DFT results

TaW₃S₇Te (space group P3m1, no. 156), neutral missing sulfur atom (site 7 of 7), 36-atom cell; rVV10; density of states within about 0.4 eV of the Fermi energy 0.182 states/eV per atom
D019 Ti₃In (space group P6₃/mmc, no. 194), zirconium dopant on an indium site, 25% Zr; WC; density of states within about 0.4 eV of the Fermi energy 1.292 states/eV per atom